| crystal | space group | case | method | remark | result |
|---|---|---|---|---|---|
| In4GaSb2As3 | Cm | - | rSCAN | doubtful: it includes the strain energy of another functional's geometry | mixing energy relative to In4GaSb5 and In4GaAs5 in the Imm2 structure 11.70 meV atom⁻¹ |
| ordered Sc0.6In0.4N | - | film with its surfaces parallel to the (100) planes, ~9 Å slab cut parallel to the {211} planes of the cubic parent structure | DFT-PBEsol | doubtful: the gap is so narrow that the bands may be crossed or inverted | calculated minimum direct band gap 0.130 eV |